Calculated properties

Within vdW-DF2, stannite Ag2CdGeSe4 is found to have an average volume per atom of 30 Å³/atom.

Within DFT (LDA), cubic CrMn2Ni [No. 225] (remark: doubtful) is found to have a magnetization M of 0.9 μB/atom.

Within DFT (LDA), CuPt-ordered Ga2AsSb [R3m] (-1.5% biaxial strain in the (0001) plane) is found to have an average volume per atom of 24 Å³/atom.

Within BEEF-vdW, full-Heusler TiFe2Ge is found to have an average volume per atom of 12 Å³/atom.